compound; space group; case; method; remark; top zone-centre optical mode [cm-1]
ZnCN2; I-42d; -; MACE-MPA-0 (machine-learned potential); without LO-TO splitting; 2106
GaAl3As3Sb; P3m1; -1.2% biaxial strain in the (0001) plane; HSE06; without LO-TO splitting; 386
Ti-Co compound Ti3Co; #71; +1.5% shear deformation between [100] and [001]; CHGNet 0.3.0 (machine-learned potential); without LO-TO splitting; 198
TaVB4 (tantalum vanadium boride); #71; -; PET-OMat-S (machine-learned potential); without LO-TO splitting; 856
MnFe2Pt3; P2/m; on the lattice of MnFe2Ni3; PET-OMat-S (machine-learned potential); without LO-TO splitting; 361
Na2YAuI5Br; #1; -; HSE06; without LO-TO splitting; 191
CaO4Br2; Ccce; on the lattice of SrO4Br2; MACE-MPA-0+D3(BJ) (machine-learned potential); without LO-TO splitting; 687
Ba-Cd-In compound BaCdIn3; #119; -; PET-MAD-S 1.6 (machine-learned potential); without LO-TO splitting; 159